## Gd₈CuGa₇O₂₄ (gadolinium copper gallium oxide) (P2₁/c, monoclinic)
r²SCAN results
V/N: 11.2 A^3/atom

## TcY₆SrSi₈O₂₈ (P1, triclinic)
r²SCAN results
V/N: 12.8 A^3/atom

## Be(HCO3)2 (C2/c)
r²SCAN results
V/N: 10.1 A^3/atom

## Ti₂O₂N (P-3m1, trigonal)
r²SCAN results
V/N: 10.8 A^3/atom

## SrAg2GeS4 (I222)
r²SCAN results
V/N: 22.6 A^3/atom

## NdHoB2N4 (R32)
r²SCAN results
V/N: 11.6 A^3/atom

## HgIn2O4 (Fd-3m)
r2SCAN+rVV10 results
V/N: 14.1 A^3/atom

## intermetallic MnGa₄ (Im-3m, cubic)
r²SCAN results
V/N: 17.3 A^3/atom

## Y2CrO6 (C2/c)
r²SCAN results
V/N: 12.3 A^3/atom

## AsS₃ (P321, trigonal)
r2SCAN+rVV10 results
V/N: 28.8 A^3/atom

## ordered Mg₀.₈Cd₀.₂Te (I-4, tetragonal)
HSE06+D3 results
V/N: 32.3 A^3/atom

## Tl4Y7UCl28 (P1)
r2SCAN+rVV10 results
V/N: 27.4 A^3/atom

## HgSn₁₂Se₂₄ (mercury tin selenide) (R-3, rhombohedral)
r2SCAN+rVV10 results
V/N: 26.9 A^3/atom

## Ba7Al2Se9 (P312)
r2SCAN+rVV10 results
V/N: 35.7 A^3/atom

## TlGa₃As₄ (thallium gallium arsenide) (I-42m, tetragonal)
r²SCAN results
V/N: 24.5 A^3/atom

## Mg₁₅NiO₁₆ (magnesium nickel oxide) (P4₂/mmc, tetragonal)
r2SCAN0 results
V/N: 9.2 A^3/atom